Computed values

r2SCAN gives AlPt$_2$ScCa in I-4m2 an EFG tensor eigenvalue V$_{zz}$ for Pt of -30.0 ×10²¹ V/m² and a quadrupole asymmetry parameter for platinum of 0.98.
r2SCAN predicts that OsScBiO$_6$ in P-31c has an EFG tensor eigenvalue V$_{zz}$ for Os of -0.25 ×10²¹ V/m², a quadrupole asymmetry parameter for osmium of 0.00, a magnitude of e²qQ/h at the Os site of 5.10 MHz and a highest NQR transition frequency for Os of 2.55 MHz.
r2SCAN predicts that Sr6MgPd in Amm2 has an EFG tensor eigenvalue V$_{zz}$ for Mg of 1.53 ×10²¹ V/m², a quadrupole asymmetry parameter for magnesium of 0.52, a magnitude of e²qQ/h at the Mg site of 7.36 MHz, a highest NQR transition frequency for Mg of 2.11 MHz, an EFG tensor eigenvalue V$_{zz}$ for Pd of 4.81 ×10²¹ V/m² and a quadrupole asymmetry parameter for palladium of 0.06.
r2SCAN+U gives FeAuF6 in R-3 an EFG tensor eigenvalue V$_{zz}$ for Au of -0.99 ×10²¹ V/m², a quadrupole asymmetry parameter for gold of 0.00, a magnitude of e²qQ/h at the Au site of 13.1 MHz and a highest NQR transition frequency for Au of 6.53 MHz.